Simulation summary

HfNiSi2 (Cmcm) by MACE-MPA-0 (machine-learned potential) → shear modulus (Hill average) 51.55 GPa, Young's modulus (Hill average) 138.4 GPa, Poisson's ratio (Hill average) 0.342, longitudinal speed of sound in a polycrystal 5.071 km/s, transverse speed of sound in a polycrystal 2.482 km/s, elastic Debye temperature 340.0 K
Hf3CrN4 (R-3m) by SevenNet-0 (machine-learned potential) → shear modulus (Hill average) 77.27 GPa, Young's modulus (Hill average) 209.0 GPa, elastic constant C11 343.1 GPa, elastic constant C12 193.2 GPa, elastic constant C13 184.6 GPa, elastic constant C33 312.2 GPa
cubic TlNiF3 (Pm-3m), in the TlPdF3 lattice by MACE-MPA-0 (machine-learned potential) → shear modulus (Hill average) 19.85 GPa, Young's modulus (Hill average) 49.34 GPa, elastic constant C11 45.10 GPa, elastic constant C12 25.39 GPa, elastic constant C44 31.62 GPa, Poisson's ratio (Hill average) 0.243
tetragonal La2Pd4Al3Si (P-4m2) by SevenNet-0 (machine-learned potential) → shear modulus (Hill average) 14.88 GPa, Young's modulus (Hill average) 42.48 GPa, elastic constant C11 120.9 GPa, elastic constant C12 72.71 GPa, elastic constant C13 91.84 GPa, elastic constant C33 124.1 GPa
orthorhombic TiNb3B4 (Pmm2) by PET-OMat-S (machine-learned potential) → shear modulus (Hill average) 187.3 GPa, Young's modulus (Hill average) 446.9 GPa, Poisson's ratio (Hill average) 0.193, longitudinal speed of sound in a polycrystal 8.528 km/s, transverse speed of sound in a polycrystal 5.260 km/s, elastic Debye temperature 769.0 K
Mn5Hg (Cmmm) by MACE-MPA-0 (machine-learned potential) → shear modulus (Hill average) 58.59 GPa, Young's modulus (Hill average) 149.0 GPa, Poisson's ratio (Hill average) 0.272, longitudinal speed of sound in a polycrystal 4.358 km/s, transverse speed of sound in a polycrystal 2.439 km/s, elastic Debye temperature 340.7 K
trigonal Na2LiRhH6 (P-3m1) by PBEsol → shear modulus (Hill average) 14.10 GPa, Young's modulus (Hill average) 34.26 GPa, elastic constant C11 51.57 GPa, elastic constant C12 10.48 GPa, elastic constant C13 -2.94 GPa
orthorhombic RuRh4Si5 (Cmmm) by PET-OMat-S (machine-learned potential) → shear modulus (Hill average) 44.88 GPa, Young's modulus (Hill average) 125.6 GPa, Poisson's ratio (Hill average) 0.399, longitudinal speed of sound in a polycrystal 5.674 km/s, transverse speed of sound in a polycrystal 2.326 km/s, elastic Debye temperature 332.7 K